DFT results

IrMo<sub>2</sub>B<sub>2</sub> (Pnnm) was studied in DFT-PBE, where its shear modulus G equals 145 GPa and its Young's modulus equals 375 GPa.
Within DFT-r2SCAN, Mg<sub>4</sub>Cs<sub>2</sub>SiSb<sub>2</sub> (I4/mmm) is found to have a shear modulus G of 18 GPa and a Young's modulus of 43 GPa.
Within DFT-r2SCAN, Zr2P2TeS (P4mm) (no spin) is found to have a shear modulus G of 30 GPa and a Young's modulus of 72 GPa.
Within DFT-PBE, VS (P63/mmc) is found to have a shear modulus G of 118.4 GPa and a Young's modulus of 287 GPa.
Within DFT-r2SCAN, ZrCuSiP (P4/nmm) is found to have a shear modulus G of 96 GPa and a Young's modulus of 237 GPa.
CrIn<sub>2</sub>NaF<sub>6</sub> (Fm-3m) was studied in DFT-PBE, where its shear modulus G equals 11.5 GPa and its Young's modulus equals 32 GPa.
Within DFT-r2SCAN, PbYb (P4/mmm) is found to have a shear modulus G of 22.7 GPa and a Young's modulus of 58 GPa.
Pd<sub>2</sub>PbO<sub>2</sub> (C2/c) (spin-paired calculation) was studied in DFT-r2SCAN, where its shear modulus G equals 27 GPa and its Young's modulus equals 72 GPa.